tetragonal Ti2Ag3AuGa2 [No. 99] / PBEsol+DMFT / calculated E_g 0.00 eV
cubic PdSe2, In-for-Pd substitution (In_Pd), 1-in-8 replacement / PBEsol / substitution energy E_sub 0.35 eV